Calculated properties

MoN6Zr5 in C2/m, No. 12 was studied in r²SCAN, where its σ_abs/V for a small spherical nanoparticle in water at λ = 400–700 nm equals 30 μm²/μm³ and its σ_abs/V for a small spherical nanoparticle in water at λ = 700–1350 nm equals 2.9 μm²/μm³.

Ni15ScZn4 in P4/mmm, No. 123 was studied in r²SCAN, where its μ0M equals 0.34 T and its spin polarization at the Fermi level equals -64 %.

YCu2ScTe4 in P2/m was studied in r²SCAN, where its band gap Eg neglecting spin-orbit coupling (r2SCAN) equals 0.33 eV.

AlLiO10Si4 in P2/c, No. 13 was studied in r²SCAN, where its main component Vzz of the EFG tensor at Li equals 0.00 ×10²¹ V/m², its main component Vzz of the EFG tensor at Al equals -1.00 ×10²¹ V/m², its ηQ(Al) equals 0.47, its magnitude of the Al quadrupole coupling constant equals 3.56 MHz and its highest ν_NQR(Al) equals 1.03 MHz.

C14H13ClN2PdS in P-1, No. 2 was studied in r²SCAN+rVV10, where its closest Pd–Cl contact distance equals 2.32 Å.

Within HSE, AcLaN2 in R-3m, No. 166 is found to have a calculated band gap of 0.7 eV.

Fe6Ga6Mg in Immm, No. 71 was studied in r²SCAN, where its d ln M/d ln V equals 0.93 and its hydrostatic bulk modulus equals 117 GPa.

Within r²SCAN+rVV10, AuBiMg in F-43m, No. 216 is found to have a position of the reflectivity dip of 700 nm and a reflectivity at the dip of 42 %.

Within r²SCAN, FrGaH4 in P4_2/nmc, No. 137 is found to have an effective mass of electrons in the (001) plane of 0.44 m_e and a me* along c of 0.60 m_e.

Within HSE, C10H6N2O4S2 in P2_1/c, No. 14 is found to have a calculated band gap of 1.8 eV.

Within r²SCAN, Sr2Mg6Zn3 in P-62m is found to have a position of the reflectivity dip of 460 nm and a reflectivity at the dip of 62 %.

Ag2In2SeTe3 in C2, No. 5 was studied in r²SCAN+rVV10, where its elastic constant C11 equals 64.1 GPa, its elastic constant C12 equals 41.0 GPa, its elastic constant C13 equals 33.9 GPa, its elastic constant C22 equals 57.8 GPa, its elastic constant C23 equals 41.5 GPa and its elastic constant C33 equals 62.9 GPa.

Within r²SCAN+U, MgNb4O12V in P1, No. 1 is found to have a closest Nb–O contact distance of 1.82 Å, a closest Mg–O contact distance of 1.97 Å and a closest V–O contact distance of 2.06 Å.

Within r²SCAN, AlGa3Hf3 in Cmcm, No. 63 is found to have a density of states at the Fermi energy including spin-orbit interaction of 0.45 per eV per atom.

Within r²SCAN, Ti2NbP2 in P4/mbm is found to have a Re εr at 633 nm wavelength of -1.2 and an imaginary part of the relative permittivity at 633 nm of 17.

B4Ti3W3 in Amm2, No. 38 was studied in r²SCAN, where its Fermi-level DOS projected onto Ti 3d orbitals (per eV per Ti atom) equals 0.50, its Fermi-level DOS projected onto W 5d orbitals (per eV per W atom) equals 0.33 and its Fermi-level DOS projected onto B 2p orbitals (per eV per B atom) equals 0.085.